Calculated properties

harmonic transition-state theory on rev-vdW-DF2 predicts that the reaction Rh(Me-amd)(CO)* → Rh(CO)* + Me-amd* on Si-terminated MnP-type RhSi(011) (axes b < a < c) (Me-amd: N,N'-dimethylacetamidinate) (remark: this method missed its lab check on barriers) has a log10 of the forward rate constant in s⁻¹ (200 °C) of 8.2, a log10 of the forward rate constant in s⁻¹ (300 °C) of 8.9, a log10 of the forward rate constant in s⁻¹ (400 °C) of 9.5 and a log10 of the backward rate constant in s⁻¹ (300 °C, per site at unit coverages) of 9.4. harmonic transition-state theory on r²SCAN+rVV10//rev-vdW-DF2 gives decomposition of adsorbed RhCl(CO)2 to adsorbed RhCl(CO) and adsorbed CO on the Rh(211) surface (remark: the same calculation in rev-vdW-DF2 missed its lab check on barriers; it probably has a faster way to split; the slab's lower magnetic state isn't used) a log10 of the forward rate constant in s⁻¹ (200 °C) of 12.1, a log10 of the forward rate constant in s⁻¹ (300 °C) of 12.2, a log10 of the forward rate constant in s⁻¹ (400 °C) of 12.3, a log10 of the backward rate constant in s⁻¹ (300 °C, per site at unit coverages) of 7.9 and a log10 of the reaction probability per collision from the gas (300 °C) of 0.0. harmonic transition-state theory on r²SCAN+rVV10//rev-vdW-DF2 predicts that the reaction Mo((CH3)3CN)2(N(CH3)2)2* → Mo((CH3)3CN)(N(CH3)2)2* + (CH3)3CN* on Mo(110) precovered with 9.1 NH per nm² (1.75 nm² cell) (remark: the same calculation in rev-vdW-DF2 missed its lab check on clean surfaces' barriers; it may split as it lands; the layer rearranges into a higher form than its reference, and a lower one may exist; may be too fast, as any rise to the separated fragments isn't counted) has a log10 of the forward rate constant in s⁻¹ (200 °C) of -4.6, a log10 of the forward rate constant in s⁻¹ (300 °C) of -2.8 and a log10 of the forward rate constant in s⁻¹ (400 °C) of -1.5. harmonic transition-state theory on RPBE//rev-vdW-DF2 gives the reaction Ru(cyclo[C(CH2CH2)CHCHCHCH])(EtCp)* → Ru(EtCp)* + cyclo[C(CH2CH2)CHCHCHCH]* on Ru(10-11) a log10 of the forward rate constant in s⁻¹ (200 °C) of 10.7, a log10 of the forward rate constant in s⁻¹ (300 °C) of 11.1, a log10 of the forward rate constant in s⁻¹ (400 °C) of 11.4 and a log10 of the backward rate constant in s⁻¹ (300 °C, per site at unit coverages) of 3.2. harmonic transition-state theory on RPBE//rev-vdW-DF2 gives the reaction Ti(N(CH3)2)Cl* → TiCl* + N(CH3)2* on Si-terminated C54-TiSi2(111) a log10 of the forward rate constant in s⁻¹ (200 °C) of 12.3, a log10 of the forward rate constant in s⁻¹ (300 °C) of 12.5, a log10 of the forward rate constant in s⁻¹ (400 °C) of 12.6 and a log10 of the backward rate constant in s⁻¹ (300 °C, per site at unit coverages) of 13.1. harmonic transition-state theory on RPBE//rev-vdW-DF2 predicts that the reaction of adsorbed Zn(C2H5) with adsorbed H to form adsorbed Zn and adsorbed C2H6 on Ir(111) has a log10 of the forward rate constant in s⁻¹ (200 °C, per site at unit coverages) of -0.3, a log10 of the forward rate constant in s⁻¹ (300 °C, per site at unit coverages) of 1.9, a log10 of the forward rate constant in s⁻¹ (400 °C, per site at unit coverages) of 3.4 and a log10 of the backward rate constant in s⁻¹ (300 °C, per site at unit coverages) of 2.9. harmonic transition-state theory on RPBE//rev-vdW-DF2 gives the reaction NH3* + F* → NH2* + HF* on the Al/Ni-terminated NiAl(110) surface a log10 of the forward rate constant in s⁻¹ (200 °C, per site at unit coverages) of -3.4, a log10 of the forward rate constant in s⁻¹ (300 °C, per site at unit coverages) of -0.8, a log10 of the forward rate constant in s⁻¹ (400 °C, per site at unit coverages) of 0.9 and a log10 of the backward rate constant in s⁻¹ (300 °C, per site at unit coverages) of 9.6. harmonic transition-state theory on r²SCAN+rVV10//rev-vdW-DF2 gives the CH3CH(C)NCHCNC(CH2)CH2 + O → CH3CH(C)NCHCNC(CH)CH2 + OH reaction with all species adsorbed on Ni(111) (remark: the same calculation in rev-vdW-DF2 missed its lab check on barriers; its magnetic state may differ from rev-vdW-DF2's) a log10 of the forward rate constant in s⁻¹ (200 °C, per site at unit coverages) of -1.3, a log10 of the forward rate constant in s⁻¹ (300 °C, per site at unit coverages) of 1.3, a log10 of the forward rate constant in s⁻¹ (400 °C, per site at unit coverages) of 3.1 and a log10 of the backward rate constant in s⁻¹ (300 °C, per site at unit coverages) of 5.5. harmonic transition-state theory on r²SCAN+rVV10//rev-vdW-DF2 predicts that the dissociation of Si3H8* into SiH3SiHSiH3* and H* on Si-terminated hexagonal MoSi2(10-11) (remark: the same calculation in rev-vdW-DF2 missed its lab check on barriers; the saddle is mainly another motion than the bond's breaking) has a log10 of the forward rate constant in s⁻¹ (200 °C) of 10.3, a log10 of the forward rate constant in s⁻¹ (300 °C) of 10.7, a log10 of the forward rate constant in s⁻¹ (400 °C) of 10.9, a log10 of the backward rate constant in s⁻¹ (300 °C, per site at unit coverages) of -0.7 and a log10 of the reaction probability per collision from the gas (300 °C) of -1.7. harmonic transition-state theory on optB88-vdW//rev-vdW-DF2 predicts that the reaction Ru(Cp)* → Ru* + (Cp)* on Al-terminated RuAl(100) (remark: the same calculation in rev-vdW-DF2 missed its lab check on barriers; no saddle, and the path may rise further) has a log10 of the forward rate constant in s⁻¹ (200 °C) of -0.5, a log10 of the forward rate constant in s⁻¹ (300 °C) of 1.8, a log10 of the forward rate constant in s⁻¹ (400 °C) of 3.5 and a log10 of the backward rate constant in s⁻¹ (300 °C, per site at unit coverages) of 12.9. harmonic transition-state theory on RPBE//rev-vdW-DF2 predicts that the reaction Mo(N(CH3)2)2(NH2)* + H* → Mo(N(CH3)2)(NH2)* + HN(CH3)2* on Mo/N-terminated β-Mo2N(001) (remark: the saddle is only one stage's, and another may be higher; DFT didn't follow the whole path) has a log10 of the forward rate constant in s⁻¹ (200 °C, per site at unit coverages) of -3.7, a log10 of the forward rate constant in s⁻¹ (300 °C, per site at unit coverages) of -0.7, a log10 of the forward rate constant in s⁻¹ (400 °C, per site at unit coverages) of 1.3 and a log10 of the backward rate constant in s⁻¹ (300 °C, per site at unit coverages) of 2.3. harmonic transition-state theory on r²SCAN+rVV10//rev-vdW-DF2 gives the reaction cyclo[C(CH2CH3)(SiH3)CHCHCHCH]* → (EtCp)* + SiH3* on Ni/Si-terminated NiSi(111) (remark: the same calculation in rev-vdW-DF2 missed its lab check on barriers; a much lower path may exist; only an estimate, as no saddle converged) a log10 of the forward rate constant in s⁻¹ (200 °C) of -2.9, a log10 of the forward rate constant in s⁻¹ (300 °C) of 0.3, a log10 of the forward rate constant in s⁻¹ (400 °C) of 2.6, a log10 of the backward rate constant in s⁻¹ (300 °C, per site at unit coverages) of -12.0 and a log10 of the reaction probability per collision from the gas (300 °C) of -1.4.